r2SCAN meta-GGA gives BiBr<sub>6</sub>InLi<sub>2</sub> (R-3, No. 148) a transverse sound velocity v<sub>t</sub> of the polycrystalline aggregate of 1.324 km s⁻¹ and a Θ<sub>D</sub> (elastic) of 136.5 K.
DFT (PBEsol) gives Bi<sub>2</sub>Ru (Pnnm, No. 58) a transverse sound velocity v<sub>t</sub> of the polycrystalline aggregate of 2.209 km s⁻¹ and a Θ<sub>D</sub> (elastic) of 255.4 K.